First-principles data

| compound | system | functional | remark | result |
|---|---|---|---|---|
| Si-doped Σ19 (116)[1-10] symmetric tilt grain boundary in bcc W | solute swapped for a W atom 0.9 Å from the plane of the boundary, one per 0.62 nm² of boundary area | r2SCAN | this method missed its lab check | energy change on moving the solute from a substitutional site in bulk W to the segregation site -1.91 eV |
| Ti at the coincidence boundary between W (001) and TiN (001) | one solute atom per 0.80 nm², with TiN strained -0.2% and -0.2% to fit a 8:9 surface-cell match at 45° rotation | PBEsol | not checked against measurements; an idealized interface, with no sites tried inside the TiN | E_seg at the most favorable segregation site, relative to a substitutional site in bulk W (negative if bound) -0.29 eV |